Computed values

MS2 gives PdInSb (#156) (remark: doubtful: it includes the strain energy of another functional's geometry) a formation energy of -0.27 eV per atom.
r²SCAN+rVV10 predicts that TaV₅Se₄ (#65) has a formation energy of -0.59 eV per atom.